Simulation summary

According to rev-vdW-DF2, the band of the Si-O stretch of OH bonded to Si (mixed with the bend of OH bonded to Si; motion of the slab's own bonds; the lower in wavenumber of 2 such; 3 modes per cell) at the reacting site before the step O-HfCl3* + glycol → O-HfCl2(OCH2CH2OH)* + HCl (earlier: HfCl4 binds at O-H and loses Cl as HCl) on α-cristobalite SiO2(101) with 4.9 single silanols per nm² (1.6 nm² cell) (remark: such values missed their lab check in r2SCAN+rVV10) has a harmonic wavenumber (intensity-weighted mean) of 894 cm-1.